Relaxed structures from a DFT study of these cases:
- H2 adsorbed on a full inhibitor layer of pivalic acid (bound by tBuCOOH → C5H9O2* + ½ H2; 3.9 per nm²) on bare TiN(100)
- the reaction C5H9O2* + H2 → tBuCOOH + H* at a full inhibitor layer of pivalic acid (bound by tBuCOOH → C5H9O2* + ½ H2; 3.9 per nm²) on bare TiN(100)

They can include metastable forms and reference structures, such as a clean host or a free molecule. Learned potentials proposed many of the starting structures, and made any amorphous part.

A slab (C35H65N80O14Ti80), relaxed in r2SCAN+rVV10 with the first 80 atoms held:
274
Lattice="13.3585 0 0 0 13.3585 0 0 0 27.5" pbc="T T F"
N 0 0 6
N 6.679 0 6
Ti 4.676 0.668 6
Ti 11.355 0.668 6
N 2.672 1.336 6
N 9.351 1.336 6
Ti 0.668 2.004 6
Ti 7.347 2.004 6
N 5.343 2.672 6
N 12.023 2.672 6
Ti 3.34 3.34 6
Ti 10.019 3.34 6
N 1.336 4.008 6
N 8.015 4.008 6
Ti 6.011 4.676 6
Ti 12.691 4.676 6
N 4.008 5.343 6
N 10.687 5.343 6
Ti 2.004 6.011 6
Ti 8.683 6.011 6
N 0 6.679 6
N 6.679 6.679 6
Ti 4.676 7.347 6
Ti 11.355 7.347 6
N 2.672 8.015 6
N 9.351 8.015 6
Ti 0.668 8.683 6
Ti 7.347 8.683 6
N 5.343 9.351 6
N 12.023 9.351 6
Ti 3.34 10.019 6
Ti 10.019 10.019 6
N 1.336 10.687 6
N 8.015 10.687 6
Ti 6.011 11.355 6
Ti 12.691 11.355 6
N 4.008 12.023 6
N 10.687 12.023 6
Ti 2.004 12.691 6
Ti 8.683 12.691 6
Ti 0 0 8.112
Ti 6.679 0 8.112
N 4.676 0.668 8.112
N 11.355 0.668 8.112
Ti 2.672 1.336 8.112
Ti 9.351 1.336 8.112
N 0.668 2.004 8.112
N 7.347 2.004 8.112
Ti 5.343 2.672 8.112
Ti 12.023 2.672 8.112
N 3.34 3.34 8.112
N 10.019 3.34 8.112
Ti 1.336 4.008 8.112
Ti 8.015 4.008 8.112
N 6.011 4.676 8.112
N 12.691 4.676 8.112
Ti 4.008 5.343 8.112
Ti 10.687 5.343 8.112
N 2.004 6.011 8.112
N 8.683 6.011 8.112
Ti 0 6.679 8.112
Ti 6.679 6.679 8.112
N 4.676 7.347 8.112
N 11.355 7.347 8.112
Ti 2.672 8.015 8.112
Ti 9.351 8.015 8.112
N 0.668 8.683 8.112
N 7.347 8.683 8.112
Ti 5.343 9.351 8.112
Ti 12.023 9.351 8.112
N 3.34 10.019 8.112
N 10.019 10.019 8.112
Ti 1.336 10.687 8.112
Ti 8.015 10.687 8.112
N 6.011 11.355 8.112
N 12.691 11.355 8.112
Ti 4.008 12.023 8.112
Ti 10.687 12.023 8.112
N 2.004 12.691 8.112
N 8.683 12.691 8.112
N 0 0.005 10.238
Ti 4.68 0.675 10.245
Ti 11.33 0.652 10.217
N 9.342 1.339 10.25
Ti 0.695 2.026 10.232
N 12.019 2.673 10.236
Ti 3.335 3.32 10.233
Ti 9.995 3.355 10.226
Ti 6.029 4.652 10.237
Ti 12.679 4.693 10.225
N 4.01 5.337 10.233
Ti 1.979 5.992 10.222
Ti 8.678 5.999 10.228
N 6.686 6.675 10.247
N 13.357 6.681 10.249
Ti 11.374 7.347 10.243
Ti 4.697 7.351 10.203
N 2.67 8.009 10.217
N 9.362 8.021 10.243
Ti 0.646 8.685 10.22
Ti 7.348 8.693 10.204
N 5.342 9.355 10.239
Ti 3.333 10.027 10.221
Ti 10.044 10.046 10.241
N 1.335 10.688 10.249
N 8.024 10.687 10.242
Ti 12.691 11.338 10.235
Ti 6.015 11.354 10.223
N 4.012 12.026 10.22
Ti 2.014 12.694 10.232
Ti 8.678 12.688 10.218
N 6.677 -0.001 10.275
N 2.676 1.331 10.26
Ti 7.343 2 10.252
N 5.344 2.667 10.275
N 1.331 4.009 10.267
N 8.011 4.003 10.272
N 10.683 5.35 10.271
N 12.021 9.351 10.277
N 10.69 12.026 10.27
Ti 0.019 0.004 12.22
Ti 12.026 2.667 12.213
Ti 4.014 5.326 12.218
Ti 2.676 8.021 12.208
Ti 9.375 8.036 12.227
Ti 3.984 12.004 12.246
N 4.69 0.634 12.315
N 11.381 0.692 12.284
Ti 9.324 1.347 12.345
N 10.029 3.325 12.312
N 3.321 3.366 12.317
N 12.661 4.662 12.319
N 2.031 6.013 12.286
N 8.673 6.052 12.303
Ti 6.693 6.699 12.329
N 4.651 7.331 12.256
N 0.686 8.657 12.287
N 7.376 8.696 12.27
Ti 5.356 9.365 12.317
N 3.337 10.006 12.322
Ti 8.022 10.671 12.347
N 5.992 11.331 12.293
N 12.691 11.388 12.332
N 8.682 12.683 12.254
Ti 2.662 1.357 12.379
N 0.659 2.009 12.377
N 7.339 1.996 12.392
Ti 5.345 2.642 12.405
Ti 1.321 4.03 12.397
Ti 8.012 4.016 12.407
N 6.004 4.676 12.353
Ti 10.663 5.34 12.403
Ti 13.351 6.67 12.356
N 11.354 7.354 12.376
Ti 12.057 9.367 12.422
N 10.034 10.026 12.385
Ti 1.339 10.674 12.357
Ti 10.683 12.048 12.393
N 1.996 12.689 12.357
Ti 6.683 13.308 12.409
H 2.54 7.286 14.218
O 9.468 1.1 14.334
O 7.875 10.878 14.324
H 4.139 11.482 14.332
O 2.966 1.433 14.401
O 4.951 2.481 14.447
O 8.271 4.329 14.432
O 0.186 6.415 14.357
O 6.403 7.033 14.352
O 5.396 9.028 14.366
O 1.178 10.443 14.371
H 3.775 12.145 14.394
O 1.133 4.392 14.51
O 10.282 5.311 14.479
O 12.488 9.547 14.513
O 10.643 12.557 14.485
O 6.855 12.863 14.502
H 4.991 5.328 14.605
C 5.446 7.799 14.665
H 3.115 8.921 14.771
C 10.284 0.332 14.918
H 12.774 0.554 14.888
H 12.272 2.248 14.917
C 3.979 1.902 15.005
C 9.156 5.026 15.003
C 0.595 5.421 15.021
H 3.243 5.358 14.975
C 2.986 7.873 15.033
C 0.159 10.058 15.029
C 7.397 11.834 15.002
C 4.23 5.687 15.305
H 8.304 7.53 15.349
C 12.361 1.339 15.521
C 4.294 7.218 15.483
H 10.273 2.976 15.794
H 2.225 7.821 15.805
H 13.049 12.412 15.938
H 9.957 7.477 15.994
C 10.989 0.952 16.122
H 6.668 5.555 16.056
H 1.42 12.141 16.075
H 4.982 13.125 16.105
H 4.439 5.159 16.233
H 11.867 6.612 16.23
C 8.923 7.177 16.175
H 13.082 1.542 16.309
H 12.176 3.972 16.309
C 8.809 5.652 16.367
H 8.786 9.89 16.376
H 9.663 11.407 16.362
H 3.238 13.009 16.368
C 4.015 1.664 16.514
C 0.339 5.487 16.537
H 13.282 7.59 16.491
H 6.438 9.78 16.517
C 0.209 10.405 16.53
C 7.517 11.647 16.518
C 0.454 11.919 16.524
H 6.12 2.174 16.642
C 10.284 2.221 16.577
H 11.408 10.415 16.637
C 4.15 0.149 16.692
H 1.869 1.522 16.711
H 5.376 11.171 16.731
H 8.258 0.3 16.796
H 0.384 3.357 16.833
C 7.405 5.243 16.786
C 12.788 6.676 16.805
H 2.332 9.989 16.758
C 8.816 10.89 16.803
H 9.25 2.025 16.863
H 2.5 3.152 16.937
H 7.345 4.16 16.886
C 13.038 4.176 16.937
C 4.602 7.627 16.939
C 6.353 10.76 16.983
C 2.691 2.1 17.133
H 5.042 3.475 17.119
H 2.399 4.974 17.09
H 8.578 7.672 17.087
H 4.505 8.707 17.057
H 11.384 12.382 17.08
H 6.567 0.126 17.198
C 5.186 2.396 17.157
H 10.79 5.229 17.188
H 5.614 7.337 17.222
C 12.254 10.064 17.222
C 7.526 12.987 17.242
C 11.113 0.036 17.338
H 1.991 6.671 17.319
C 1.396 9.792 17.28
H 10.809 2.617 17.446
C 1.606 5.657 17.378
H 1.291 8.721 17.443
H 12.129 8.992 17.35
C 9.755 5.241 17.499
H 0.428 12.311 17.543
H 3.909 7.139 17.623
H 4.317 13.268 17.745
H 7.173 5.69 17.758
H 10.168 0.006 17.88
H 9.49 4.26 17.89
H 12.555 6.741 17.871
H 8.969 10.812 17.883
H 11.873 0.436 18.013
H 12.708 4.228 17.978
H 6.407 10.639 18.069
H 2.716 1.946 18.215
H 5.277 2.104 18.206
H 12.223 10.529 18.211
H 9.654 5.963 18.314
H 1.453 10.265 18.264
H 7.784 12.835 18.294
H 1.355 5.462 18.424

A slab (C35H65N80O14Ti80), relaxed in r2SCAN+rVV10 with the first 80 atoms held:
274
Lattice="13.3585 0 0 0 13.3585 0 0 0 27.5" pbc="T T F"
N 0 0 6
N 6.679 0 6
Ti 4.676 0.668 6
Ti 11.355 0.668 6
N 2.672 1.336 6
N 9.351 1.336 6
Ti 0.668 2.004 6
Ti 7.347 2.004 6
N 5.343 2.672 6
N 12.023 2.672 6
Ti 3.34 3.34 6
Ti 10.019 3.34 6
N 1.336 4.008 6
N 8.015 4.008 6
Ti 6.011 4.676 6
Ti 12.691 4.676 6
N 4.008 5.343 6
N 10.687 5.343 6
Ti 2.004 6.011 6
Ti 8.683 6.011 6
N 0 6.679 6
N 6.679 6.679 6
Ti 4.676 7.347 6
Ti 11.355 7.347 6
N 2.672 8.015 6
N 9.351 8.015 6
Ti 0.668 8.683 6
Ti 7.347 8.683 6
N 5.343 9.351 6
N 12.023 9.351 6
Ti 3.34 10.019 6
Ti 10.019 10.019 6
N 1.336 10.687 6
N 8.015 10.687 6
Ti 6.011 11.355 6
Ti 12.691 11.355 6
N 4.008 12.023 6
N 10.687 12.023 6
Ti 2.004 12.691 6
Ti 8.683 12.691 6
Ti 0 0 8.112
Ti 6.679 0 8.112
N 4.676 0.668 8.112
N 11.355 0.668 8.112
Ti 2.672 1.336 8.112
Ti 9.351 1.336 8.112
N 0.668 2.004 8.112
N 7.347 2.004 8.112
Ti 5.343 2.672 8.112
Ti 12.023 2.672 8.112
N 3.34 3.34 8.112
N 10.019 3.34 8.112
Ti 1.336 4.008 8.112
Ti 8.015 4.008 8.112
N 6.011 4.676 8.112
N 12.691 4.676 8.112
Ti 4.008 5.343 8.112
Ti 10.687 5.343 8.112
N 2.004 6.011 8.112
N 8.683 6.011 8.112
Ti 0 6.679 8.112
Ti 6.679 6.679 8.112
N 4.676 7.347 8.112
N 11.355 7.347 8.112
Ti 2.672 8.015 8.112
Ti 9.351 8.015 8.112
N 0.668 8.683 8.112
N 7.347 8.683 8.112
Ti 5.343 9.351 8.112
Ti 12.023 9.351 8.112
N 3.34 10.019 8.112
N 10.019 10.019 8.112
Ti 1.336 10.687 8.112
Ti 8.015 10.687 8.112
N 6.011 11.355 8.112
N 12.691 11.355 8.112
Ti 4.008 12.023 8.112
Ti 10.687 12.023 8.112
N 2.004 12.691 8.112
N 8.683 12.691 8.112
N -0.001 0.005 10.238
Ti 4.678 0.678 10.245
Ti 11.33 0.652 10.218
Ti 0.696 2.025 10.232
N 12.02 2.672 10.236
Ti 3.334 3.321 10.23
Ti 9.995 3.352 10.227
Ti 6.03 4.654 10.238
Ti 12.68 4.692 10.227
N 4.009 5.339 10.228
Ti 1.978 5.994 10.221
Ti 8.677 5.996 10.231
N 6.685 6.675 10.25
Ti 11.374 7.344 10.24
Ti 4.697 7.354 10.204
N 2.671 8.011 10.217
N 9.361 8.018 10.243
Ti 0.648 8.685 10.221
Ti 7.348 8.69 10.204
N 5.342 9.357 10.238
Ti 3.331 10.029 10.225
Ti 10.043 10.044 10.237
N 8.024 10.687 10.238
Ti 12.692 11.338 10.233
Ti 6.015 11.355 10.222
N 4.011 12.028 10.221
Ti 2.013 12.694 10.235
Ti 8.679 12.69 10.216
N 6.677 -0.001 10.276
N 2.676 1.332 10.26
N 9.342 1.338 10.254
Ti 7.344 2 10.253
N 5.345 2.668 10.275
N 1.331 4.009 10.267
N 8.011 4.001 10.271
N 10.682 5.347 10.272
N 13.357 6.681 10.25
N 12.021 9.349 10.271
N 1.335 10.688 10.255
N 10.69 12.025 10.268
Ti 0.02 0.006 12.221
Ti 12.025 2.665 12.213
Ti 4.009 5.332 12.211
Ti 2.68 8.027 12.211
Ti 9.372 8.031 12.227
Ti 3.978 12.011 12.247
N 4.687 0.639 12.315
N 11.38 0.687 12.287
N 10.029 3.319 12.309
N 3.322 3.371 12.311
N 12.663 4.661 12.323
N 2.034 6.014 12.286
N 8.673 6.048 12.311
Ti 6.691 6.7 12.335
N 4.653 7.339 12.258
N 0.688 8.658 12.288
N 7.378 8.695 12.267
Ti 5.359 9.374 12.316
N 3.337 10.013 12.331
Ti 8.036 10.673 12.338
N 5.994 11.329 12.287
N 12.689 11.386 12.325
N 8.682 12.683 12.251
Ti 9.326 1.336 12.356
Ti 2.664 1.363 12.381
N 0.659 2.01 12.375
N 7.339 1.992 12.395
Ti 5.345 2.648 12.406
Ti 1.321 4.03 12.399
Ti 8.011 4.011 12.403
N 6.003 4.679 12.354
Ti 10.666 5.338 12.402
Ti 0 6.668 12.359
N 11.354 7.349 12.374
Ti 12.047 9.358 12.407
N 10.034 10.022 12.379
Ti 1.329 10.672 12.367
Ti 10.688 12.042 12.392
N 1.994 12.693 12.362
Ti 6.681 13.308 12.405
H 2.554 7.307 14.227
O 9.473 1.052 14.343
O 7.911 10.881 14.318
O 2.97 1.476 14.402
O 4.963 2.506 14.443
O 8.275 4.291 14.429
H 4.68 5.434 14.437
O 0.218 6.415 14.36
O 6.389 7.05 14.366
O 5.431 9.071 14.369
O 1.11 10.459 14.4
H 3.613 11.845 14.368
H 4.336 12.078 14.39
O 1.128 4.378 14.523
O 10.293 5.258 14.475
O 12.439 9.513 14.467
O 10.656 12.514 14.496
O 6.76 12.793 14.497
C 5.458 7.845 14.683
H 3.133 8.975 14.692
H 12.278 2.202 14.831
C 10.3 0.291 14.925
H 12.794 0.509 14.865
C 3.989 1.927 15.005
C 9.17 4.97 15.005
C 0.591 5.408 15.029
C 2.995 7.943 15.009
C 0.08 10.046 15.022
C 7.27 11.739 14.985
H 3.204 5.414 15.434
C 4.224 5.781 15.373
H 8.375 7.476 15.386
C 12.385 1.319 15.471
C 4.295 7.304 15.506
H 10.29 2.955 15.767
H 2.227 7.941 15.775
H 6.717 5.628 16.002
H 10.039 7.375 15.982
H 13.158 12.438 16.035
C 11.027 0.938 16.107
H 4.815 5.282 16.135
H 11.713 6.351 16.122
H 13.121 1.564 16.234
C 9.006 7.103 16.194
H 6.032 0.937 16.346
H 7.139 9.293 16.274
H 5.091 10.79 16.334
H 1.462 11.939 16.303
H 3.402 13.011 16.34
H 12.256 3.831 16.353
C 8.836 5.585 16.376
H 12.977 7.516 16.369
C 4.029 1.747 16.522
C 10.297 2.196 16.547
C 0.28 5.476 16.54
H 8.744 9.974 16.511
C 0.042 10.34 16.532
H 11.239 10.541 16.468
C 7.147 11.448 16.484
H 2.452 3.21 16.65
C 0.439 11.814 16.646
H 2.117 0.771 16.741
C 12.592 6.567 16.722
H 5.272 12.501 16.733
H 9.26 1.969 16.802
H 7.27 4.177 16.836
C 7.4 5.256 16.754
C 7.697 10.063 16.802
H 7.753 0.146 16.932
C 3.169 0.545 16.914
H 5.978 2.604 16.863
H 0.503 3.355 16.9
C 5.682 11.514 16.9
C 5.484 1.639 16.97
C 13.096 4.124 16.976
C 4.574 7.732 16.96
H 2.096 9.762 16.953
H 9.043 12.297 16.989
H 4.04 3.833 17.128
H 8.7 7.602 17.115
H 4.528 8.817 17.057
H 11.783 8.998 17.09
C 12.002 10.064 17.082
H 11.333 12.38 17.125
C 3.38 2.971 17.166
H 1.898 6.785 17.197
C 7.996 12.484 17.219
H 10.758 4.986 17.251
H 5.564 7.399 17.278
C 1.096 9.585 17.349
C 11.199 0.069 17.353
H 10.79 2.597 17.431
H 2.276 5.074 17.359
C 1.483 5.81 17.426
H 0.909 8.517 17.406
C 9.721 5.107 17.531
H 3.837 7.291 17.632
H 7.168 5.707 17.723
H 0.369 12.142 17.685
H 12.311 6.655 17.774
H 12.068 0.414 17.917
H 9.353 4.163 17.929
H 7.616 9.882 17.878
H 10.329 0.174 18
H 3.307 0.322 17.975
H 5.543 1.326 18.015
H 12.759 4.176 18.015
H 5.591 11.28 17.965
H 11.927 10.433 18.108
H 3.153 2.76 18.215
H 9.672 5.848 18.333
H 7.865 12.38 18.3
H 1.068 9.974 18.371
H 1.136 5.837 18.463

A slab (C35H63N80O14Ti80), relaxed in r2SCAN+rVV10 with the first 80 atoms held:
272
Lattice="13.3585 0 0 0 13.3585 0 0 0 27.5" pbc="T T F"
N 0 0 6
N 6.679 0 6
Ti 4.676 0.668 6
Ti 11.355 0.668 6
N 2.672 1.336 6
N 9.351 1.336 6
Ti 0.668 2.004 6
Ti 7.347 2.004 6
N 5.343 2.672 6
N 12.023 2.672 6
Ti 3.34 3.34 6
Ti 10.019 3.34 6
N 1.336 4.008 6
N 8.015 4.008 6
Ti 6.011 4.676 6
Ti 12.691 4.676 6
N 4.008 5.343 6
N 10.687 5.343 6
Ti 2.004 6.011 6
Ti 8.683 6.011 6
N 0 6.679 6
N 6.679 6.679 6
Ti 4.676 7.347 6
Ti 11.355 7.347 6
N 2.672 8.015 6
N 9.351 8.015 6
Ti 0.668 8.683 6
Ti 7.347 8.683 6
N 5.343 9.351 6
N 12.023 9.351 6
Ti 3.34 10.019 6
Ti 10.019 10.019 6
N 1.336 10.687 6
N 8.015 10.687 6
Ti 6.011 11.355 6
Ti 12.691 11.355 6
N 4.008 12.023 6
N 10.687 12.023 6
Ti 2.004 12.691 6
Ti 8.683 12.691 6
Ti 0 0 8.112
Ti 6.679 0 8.112
N 4.676 0.668 8.112
N 11.355 0.668 8.112
Ti 2.672 1.336 8.112
Ti 9.351 1.336 8.112
N 0.668 2.004 8.112
N 7.347 2.004 8.112
Ti 5.343 2.672 8.112
Ti 12.023 2.672 8.112
N 3.34 3.34 8.112
N 10.019 3.34 8.112
Ti 1.336 4.008 8.112
Ti 8.015 4.008 8.112
N 6.011 4.676 8.112
N 12.691 4.676 8.112
Ti 4.008 5.343 8.112
Ti 10.687 5.343 8.112
N 2.004 6.011 8.112
N 8.683 6.011 8.112
Ti 0 6.679 8.112
Ti 6.679 6.679 8.112
N 4.676 7.347 8.112
N 11.355 7.347 8.112
Ti 2.672 8.015 8.112
Ti 9.351 8.015 8.112
N 0.668 8.683 8.112
N 7.347 8.683 8.112
Ti 5.343 9.351 8.112
Ti 12.023 9.351 8.112
N 3.34 10.019 8.112
N 10.019 10.019 8.112
Ti 1.336 10.687 8.112
Ti 8.015 10.687 8.112
N 6.011 11.355 8.112
N 12.691 11.355 8.112
Ti 4.008 12.023 8.112
Ti 10.687 12.023 8.112
N 2.004 12.691 8.112
N 8.683 12.691 8.112
N 13.356 0.005 10.238
Ti 4.683 0.688 10.235
Ti 11.332 0.65 10.22
Ti 0.696 2.026 10.232
N 12.02 2.672 10.236
Ti 3.332 3.323 10.228
Ti 9.995 3.352 10.226
Ti 6.029 4.652 10.239
Ti 12.68 4.692 10.226
N 4.01 5.34 10.23
Ti 1.979 5.998 10.223
Ti 8.677 5.997 10.23
N 6.685 6.675 10.249
Ti 11.375 7.344 10.24
Ti 4.698 7.355 10.204
N 2.67 8.01 10.218
N 9.361 8.018 10.244
Ti 0.648 8.687 10.222
Ti 7.346 8.689 10.204
N 5.341 9.357 10.24
Ti 3.327 10.018 10.22
Ti 10.041 10.045 10.238
N 8.027 10.686 10.238
Ti 12.693 11.337 10.235
Ti 6.025 11.351 10.215
N 4.01 12.027 10.238
Ti 2.001 12.698 10.226
Ti 8.679 12.691 10.216
N 6.677 -0.001 10.275
N 2.676 1.332 10.257
N 9.344 1.338 10.253
Ti 7.346 1.998 10.252
N 5.345 2.671 10.274
N 1.331 4.011 10.266
N 8.011 4.002 10.27
N 10.682 5.347 10.271
N -0.001 6.681 10.251
N 12.02 9.349 10.271
N 1.335 10.689 10.257
N 10.691 12.024 10.269
Ti 0.018 0.006 12.222
Ti 12.026 2.666 12.213
Ti 4.01 5.332 12.213
Ti 2.679 8.026 12.213
Ti 9.373 8.03 12.228
Ti 3.985 12.018 12.222
N 8.682 12.683 12.248
N 4.686 0.632 12.317
N 11.38 0.687 12.29
N 10.029 3.318 12.308
N 3.322 3.373 12.305
N 12.663 4.661 12.321
N 2.033 6.015 12.287
N 8.673 6.048 12.311
Ti 6.692 6.7 12.333
N 4.652 7.338 12.257
N 0.688 8.658 12.287
N 7.378 8.696 12.265
Ti 5.353 9.377 12.321
N 3.339 10.022 12.341
Ti 8.037 10.671 12.336
N 5.988 11.332 12.289
N 12.689 11.387 12.327
Ti 9.326 1.336 12.355
Ti 2.662 1.362 12.376
N 0.659 2.01 12.374
N 7.339 1.992 12.392
Ti 5.346 2.65 12.401
Ti 1.323 4.032 12.397
Ti 8.012 4.011 12.402
N 6.004 4.679 12.353
Ti 10.665 5.337 12.402
Ti 13.356 6.668 12.359
N 11.354 7.348 12.373
Ti 12.047 9.359 12.407
N 10.034 10.022 12.379
Ti 1.337 10.676 12.377
Ti 10.687 12.041 12.393
N 2.003 12.691 12.364
Ti 6.68 13.306 12.409
H 2.554 7.298 14.223
O 9.467 1.051 14.342
O 7.912 10.876 14.312
O 2.963 1.498 14.387
O 4.962 2.515 14.438
O 8.275 4.285 14.426
H 4.742 5.408 14.442
O 0.209 6.411 14.361
O 6.396 7.041 14.362
O 5.423 9.053 14.367
O 1.101 10.446 14.403
O 1.129 4.378 14.516
O 10.292 5.254 14.477
O 12.428 9.504 14.466
O 10.64 12.507 14.493
O 6.774 12.795 14.489
C 5.456 7.826 14.678
H 3.124 8.958 14.725
C 10.286 0.284 14.925
H 12.78 0.485 14.88
H 12.276 2.181 14.854
C 3.986 1.934 14.993
C 9.169 4.963 15.005
C 0.588 5.405 15.025
C 2.994 7.917 15.018
C 0.071 10.032 15.023
C 7.268 11.735 14.977
H 3.205 5.383 15.347
C 4.228 5.749 15.35
H 8.376 7.463 15.379
C 12.373 1.294 15.489
C 4.297 7.274 15.499
H 10.284 2.941 15.777
H 2.229 7.89 15.787
H 6.708 5.61 16.005
H 10.032 7.366 15.999
H 13.112 12.411 16.042
C 11.008 0.919 16.114
H 4.769 5.24 16.144
H 11.719 6.353 16.147
C 8.996 7.092 16.196
H 7.11 9.273 16.232
H 5.05 10.804 16.194
H 3.391 12.994 16.183
H 6.037 0.923 16.299
H 13.106 1.526 16.259
H 12.242 3.833 16.327
H 1.427 11.941 16.293
C 8.83 5.573 16.376
H 12.997 7.505 16.388
C 4.029 1.709 16.503
C 0.283 5.46 16.537
H 8.705 9.955 16.522
C 0.034 10.321 16.534
H 11.23 10.503 16.48
C 7.108 11.425 16.467
C 10.287 2.181 16.556
C 0.409 11.8 16.646
H 2.121 0.722 16.702
H 2.428 3.14 16.708
C 12.607 6.557 16.739
H 5.24 12.486 16.69
C 3.176 0.482 16.833
H 9.248 1.961 16.811
H 7.27 4.155 16.827
C 7.396 5.236 16.752
C 7.65 10.038 16.784
C 5.626 11.487 16.824
C 5.484 1.599 16.946
H 5.969 2.572 16.873
H 0.486 3.332 16.858
H 2.097 9.765 16.934
H 7.716 0.116 16.954
C 13.087 4.106 16.953
C 4.583 7.693 16.954
H 8.675 7.591 17.112
H 4.539 8.778 17.056
H 11.788 8.965 17.101
C 12 10.032 17.091
H 8.985 12.25 17.074
H 11.283 12.35 17.121
C 3.372 2.901 17.196
H 4.016 3.777 17.171
C 7.93 12.449 17.249
H 10.755 4.985 17.252
H 2.309 5.066 17.283
H 1.873 6.771 17.254
H 5.573 7.357 17.266
C 1.103 9.581 17.344
C 11.161 0.04 17.356
H 10.782 2.578 17.441
C 1.495 5.768 17.42
H 0.927 8.512 17.409
C 9.717 5.1 17.532
H 3.847 7.25 17.625
H 7.164 5.678 17.726
H 0.342 12.126 17.685
H 12.338 6.641 17.795
H 3.338 0.18 17.871
H 12.03 0.369 17.93
H 9.355 4.153 17.929
H 7.54 9.845 17.855
H 5.486 11.2 17.87
H 10.288 0.152 17.996
H 5.546 1.252 17.98
H 12.755 4.144 17.994
H 11.926 10.403 18.117
H 3.172 2.655 18.242
H 9.663 5.84 18.334
H 7.741 12.344 18.321
H 1.085 9.976 18.364
H 1.173 5.71 18.463
